First-principles data

Q: What does r²SCAN give for a neutral yttrium vacancy (VY) in Y3CoAlS7 in P63 (24-atom cell) (remark: doubtful: the moment doesn't fit the electron count, so bands are partly filled on this k-mesh)?
A: The net spin magnetic moment per cell is 0.889 Bohr magnetons and the largest on-site spin moment is 0.226 Bohr magnetons.

Task: estimate the r2SCAN+rVV10 result for an iridium-for-niobium substitution (IrNb) in ilmenite-type LiNbO3 (1 in 8).
Answer: net spin magnetic moment per cell 2 Bohr magnetons and largest on-site spin moment 0.949 Bohr magnetons

Q: What does r2SCAN+rVV10 give for an iron-for-manganese substitution (FeMn) in ilmenite-type NaMnCl3 (1 in 6)?
A: The net spin magnetic moment per cell is 29 Bohr magnetons and the largest on-site spin moment is 4.516 Bohr magnetons.

Q: What does r²SCAN give for a niobium-for-vanadium substitution (Nb_V) in VAl4O7 in Cmcm (1 in 4)?
A: The net spin magnetic moment per cell is 6 Bohr magnetons and the largest on-site spin moment is 2.408 Bohr magnetons.

Task: estimate the r²SCAN result for a scandium-for-magnesium substitution (ScMg) in NaMgSb in P4/nmm (1 in 8) (remark: doubtful: the moment doesn't fit the electron count, so bands are partly filled on this k-mesh).
Answer: net spin magnetic moment per cell 0.859 Bohr magnetons and largest on-site spin moment 0.314 Bohr magnetons

Q: What does r²SCAN give for a bismuth-for-manganese substitution (BiMn) in K2MnH6 in Fm-3m (1 in 4) (remark: doubtful: the run may have ended in a false, metastable or unconverged electronic or spin state)?
A: The net spin magnetic moment per cell is 8 Bohr magnetons.

Q: What does LDA give for a gold-for-silicon substitution (AuSi) in wurtzite-derived ZnSiN2 (1 in 8)?
A: The net spin magnetic moment per cell is 2.977 Bohr magnetons and the largest on-site spin moment is 0.762 Bohr magnetons.

Task: estimate the PBEsol result for a selenium-for-chlorine substitution (SeCl) (2-fold site) in tetragonal perovskite CsSrCl3 (1 in 18).
Answer: net spin magnetic moment per cell 1 Bohr magnetons and largest on-site spin moment 0.710 Bohr magnetons

Task: estimate the PBEsol result for Te substituting for Ga in zinc-blende GaN in F-43m (1 in 16) (remark: doubtful: the moment doesn't fit the electron count, so bands are partly filled on this k-mesh).
Answer: net spin magnetic moment per cell 0.703 Bohr magnetons and largest on-site spin moment 0.133 Bohr magnetons

Task: estimate the vdW-DF-C09 result for a titanium-for-strontium substitution (TiSr) in tetragonal perovskite SrHfO3 (1 in 8).
Answer: net spin magnetic moment per cell 2 Bohr magnetons and largest on-site spin moment 1.750 Bohr magnetons

Q: What does HSE06 give for a gadolinium-for-barium substitution (GdBa) in Ruddlesden-Popper Ba2ZrO4 in I4/mmm (1 in 10) (remark: doubtful)?
A: The net spin magnetic moment per cell is 6.75 Bohr magnetons and the largest on-site spin moment is 6.852 Bohr magnetons.

Task: estimate the r²SCAN result for a neutral cobalt antisite on the actinium site (CoAc) in Ac2CoSnO6 in C2/m (30-atom cell) (remark: not the ground state).
Answer: net spin magnetic moment per cell 13 Bohr magnetons and largest on-site spin moment 2.784 Bohr magnetons